Computed values

Task: estimate the r²SCAN result for Fe3RhAl4 (I4/mmm).
Answer: bulk modulus K 137 GPa

Task: estimate the r2SCAN+rVV10 result for TeF6 (Pnma, orthorhombic).
Answer: bulk modulus K 14 GPa

Task: estimate the r2SCAN+U result for KCo3O4 (P3121).
Answer: bulk modulus K 114 GPa

Q: What does r²SCAN give for Ti3N3Te (P4/mmm, tetragonal) (NSP calculation)?
A: The bulk modulus K is 150 GPa.

Task: estimate the r²SCAN result for Co15Ni2Pd (P-62m).
Answer: bulk modulus K 221 GPa

Task: estimate the r²SCAN result for Cs12BaI14 (R-3).
Answer: bulk modulus K 11 GPa

Q: What does r²SCAN give for Li4NiCu22 (F-43m, cubic)?
A: The bulk modulus K is 130 GPa.

Q: What does r²SCAN give for ThCr2Si2 (I4/mmm, tetragonal)?
A: The bulk modulus K is 116 GPa.

Task: estimate the r2SCAN+U result for Mg4Ni2TcO8 (Pmmn, orthorhombic).
Answer: bulk modulus K 153 GPa

Task: estimate the r2SCAN+U+rVV10 result for CuFe2Cl6 (Cc, monoclinic).
Answer: bulk modulus K 14 GPa

Task: estimate the r²SCAN result for Sc2Rh5AlB2 (P4/mbm).
Answer: bulk modulus K 210 GPa

Task: estimate the r²SCAN result for HfTiC (P4/mmm, tetragonal).
Answer: bulk modulus K 186 GPa

Q: What does r2SCAN+U give for monoclinic TiO?
A: The bulk modulus K is 179 GPa.

Q: What does r2SCAN+rVV10 give for CdIn2GeAs4 (I-4)?
A: The bulk modulus K is 61 GPa.

Q: What does r2SCAN+U give for MoAsO4 (Cc, monoclinic)?
A: The bulk modulus K is 65 GPa.

Q: What does r²SCAN give for Ti9PbSi2C6 (R3m, rhombohedral)?
A: The bulk modulus K is 179 GPa.